First-principles data

Formula  Space group  Method  Remark  Mixing energy relative to La2S3 and La2Se3 in the Pnma structure [meV/atom]
ordered La2Se2.75S0.25  Pm, no. 6  DFT-LDA  doubtful: it includes the strain energy of another functional's geometry  1.783